DFT results

Au$_2$InAl$_2$ (P6$_3$/mmc, no. 194) by DFT-r2SCAN -> resistivity times mean free path along worst axis 14.3 ×10⁻¹⁶ Ω m²
Y$_2$Mg$_3$Au$_9$ (C222, no. 21) by DFT-r2SCAN -> resistivity times mean free path along worst axis 18.9 ×10⁻¹⁶ Ω m²
BaAu6In4 (P-6) by DFT-r2SCAN -> resistivity times mean free path along worst axis 17.4 ×10⁻¹⁶ Ω m²
Ag$_6$InBi (P$\bar{6}$m2, no. 187) by DFT-r2SCAN -> resistivity times mean free path along worst axis 16.6 ×10⁻¹⁶ Ω m²
Ba2RhBiN (P4/mmm) by r2SCAN+rVV10 -> resistivity times mean free path along worst axis 78.6 ×10⁻¹⁶ Ω m²
YTa$_2$Fe$_3$ (P4/mmm, no. 123) by DFT-r2SCAN -> resistivity times mean free path along worst axis 30.5 ×10⁻¹⁶ Ω m², spin polarisation of current 17 %
Ti$_2$VNi$_9$ (P4/mmm, no. 123) by DFT-r2SCAN -> resistivity times mean free path along worst axis 43.7 ×10⁻¹⁶ Ω m², spin polarisation of current 2 %
K$_4$Pa$_3$PuTe$_8$ (R$\bar{3}$m, no. 166) by r2SCAN+rVV10 -> resistivity times mean free path along worst axis 321 ×10⁻¹⁶ Ω m², spin polarisation of current 100 %
La$_3$CoIn$_3$Ge$_2$ (P$\bar{6}$2m, no. 189) by DFT-r2SCAN -> resistivity times mean free path along worst axis 53.8 ×10⁻¹⁶ Ω m²
CaCu$_2$Al$_4$ (Pnma, no. 62) by DFT-r2SCAN -> resistivity times mean free path along worst axis 31.7 ×10⁻¹⁶ Ω m²
ZrMnAu6 (C2/m) by DFT-r2SCAN -> resistivity times mean free path along worst axis 21.1 ×10⁻¹⁶ Ω m², spin polarisation of current 8 %
Sc$_2$NbC$_2$ (C2/c, no. 15) by DFT-r2SCAN -> resistivity times mean free path along worst axis 36.5 ×10⁻¹⁶ Ω m²
Zr6ZnAs2 (P-62m) by DFT-r2SCAN -> resistivity times mean free path along worst axis 45.2 ×10⁻¹⁶ Ω m²
tetrapalladium sulfide (P$\bar{4}$2$_1$c, no. 114) by DFT-r2SCAN -> resistivity times mean free path along worst axis 34.1 ×10⁻¹⁶ Ω m²
YAgGa$_6$ (P4/mmm, no. 123) by DFT-r2SCAN -> resistivity times mean free path along worst axis 35.6 ×10⁻¹⁶ Ω m²
In2Ga3 (Fdd2) by DFT-r2SCAN -> resistivity times mean free path along worst axis 14.7 ×10⁻¹⁶ Ω m²